Simulation summary

surface step HfF4* + SiH3* → HfF3* + SiH3F* at the Si-terminated (210) surface of HfSi (axes b < c < a) by rev-vdW-DF2 -> breaking Hf-F bond distance at the TS 2.04 Å, F-Si separation at the saddle point for the nascent bond 2.15 Å, imaginary frequency of the transition state (magnitude, rigid slab) 167 cm^-1, q_Bader(ads) at the TS -0.93 e, ZPE difference between transition state and initial state -0.01 eV